crystal	symmetry	case	theory	maximum distance from Te to its first-shell neighbors [Å]	strain component in the direction normal to (010) [%]
ordered InTe$_{0.5}$S$_{0.5}$	Fmmm, No. 69	+3% biaxial strain in the (010) plane	r2SCAN meta-GGA	2.836	-1.911